[HSE06 hybrid DFT] Pt3Cu2Al (Cmmm, #65): formation enthalpy = -0.66 eV/atom
[HISS] Ca2NiAu3Ga4 (P-4m2, #115), +1.2% equibiaxial strain in (100) (remark: doubtful): strain-induced change in total energy = 1.692 meV/atom
[HISS] TiInF6 (R-3m, #166) (remark: doubtful): theoretical band gap Eg = 0.76 eV
[HSE06+D3] C6H8As2 (P2_1/c, #14): theoretical band gap Eg = 1.83 eV
[DFT (PBEsol)] TiMnFe4 (F-43m, #216), applied [001]–[110] shear of +3.38%: net magnetic moment μ = 1.60 μ_B/atom
[HSE06 hybrid DFT] Ba3V2O7 (I4/mmm): net magnetic moment μ = 0.17 μ_B/atom
[DFT (PBEsol)] Lu3AlO6 (Cmc2_1, #36), +2.4% equibiaxial strain in (100): cell volume per atom = 12.7 Å^3/atom
[r2SCAN meta-GGA] Hf2Zr3N4 (P-3m1, #164), +1.5% equibiaxial strain in (0001): lattice parameter a = 3.268 Å, c-axis length = 13.07 Å, density ρ = 9.429 g/cm³, average nearest-neighbor distance = 2.281 Å, shortest center-to-vertex distance in the Hf coordination polyhedron = 2.243 Å, longest Hf bond length in the first coordination shell = 2.273 Å
[rev-vdW-DF2] MoReS2Te2 (Imm2, #44), -0.8% equibiaxial strain in (001): density of states within about 0.4 eV of the Fermi energy = 0.414 states/eV per atom
[MACE-MPA-0 (machine-learned potential)] Ti2MnPt2CuGa2 (P-4m2, #115): c44 = 65.80 GPa, Poisson's ratio νH in the Hill approximation = 0.364, longitudinal sound speed in the polycrystalline material = 4.428 km/s, vt (polycrystal) = 2.046 km/s, elastic Debye temperature θD = 281.4 K
[rVV10] C6H8Cl2N2Pd (P2/c, #13), -1% equibiaxial strain in (010): directional harmonic mean hole mass ⟨1/mh*⟩⁻¹ = 1.091 mₑ, strain-induced change in total energy = 0.315 meV/atom, mean in-plane normal stress in the tension-positive convention = -0.483 GPa
[PET-OMat-S (machine-learned potential)] CsPdO6Br (P312, #149), +1.5% equibiaxial strain in (11-20): cell volume per atom = 17.4 Å^3/atom
[DFT (PBEsol)] WPt6Sn (P4/mmm, #123): density of states within about 0.2 eV of the Fermi energy = 0.816 states/eV per atom, G_Hill = 71.36 GPa, aggregate Young's modulus Y (VRH) = 195.6 GPa, c11 = 362.4 GPa, c12 = 214.5 GPa, c13 = 196.3 GPa
[MACE-MPA-0 (machine-learned potential)] CrPt7 (I4/mmm, #139): cell volume per atom = 15.3 Å^3/atom
[MACE-MPA-0 (machine-learned potential)] InAl3BAs5 (Cm, #8): lowest zone-center optical phonon frequency (negative if imaginary) = 62.16 cm⁻¹
[r2SCAN meta-GGA] Ti2NiF9 (P-3m1, #164) (remark: doubtful): cell volume per atom = 14.5 Å^3/atom